DFT results

Q: What does r2SCAN+rVV10 give for an O vacancy near the interface of orthorhombic HfO2(100) on amorphous SiO2 (5.0 Å into the amorphous SiO2 from interface 1, total charge 0, reaction: Si-Si + H2O → Si-OH + H-Si) (remark: one path at one site in one model; may include a change elsewhere in the stack; the start differs between HSE06 and r2SCAN; not checked against measurements)?
A: The energy of the initial state relative to the neutral site alone and H2O in the gas is -0.55 eV.